DFT results

| compound | space group | case | method | result |
|---|---|---|---|---|
| orthorhombic Si₂GeO₆ | C222, #21 | biaxial ε∥ = +1%, (010) plane | r2SCAN | energy relative to the unstrained cell 1.523 meV/atom; mean in-plane stress, positive in tension 1.885 GPa |
| monoclinic In₄S₅Se | C2, #5 | uniaxial strain ε = +0.5% along [100] | LDA | energy relative to the unstrained cell 0.124 meV/atom; uniaxial stress, positive in tension 0.365 GPa |
| cubic TaBaO₃ | Pm3̄m, #221 | - | PBE | volume 14.0 Å³/atom |
| tetragonal CuCoHf₂ | P4/mmm, #123 | - | SevenNet-0 (machine-learned potential) | formation energy -0.25 eV/atom |